Computed values

Al5CuMoW in P4/mmm, tetragonal, (001) biaxial strain, ε_∥ = +1.6%, ε_⊥ = 0 / DFT (PBEsol) (remark: doubtful) / density of states within about 0.2 eV of the Fermi level: 0.138 states/eV per atom
Pt2PdGe2 in Amm2, at 2.5 GPa / DFT (r2SCAN) / density of states within about 0.2 eV of the Fermi level: 0.369 states/eV per atom
Pt2SnTe6 in P-3m1, trigonal / rev-vdW-DF2 / density of states within about 0.2 eV of the Fermi level: 0.474 states/eV per atom
Ga3N2As in Imm2, orthorhombic / WC / density of states within about 0.2 eV of the Fermi level: 0.052 states/eV per atom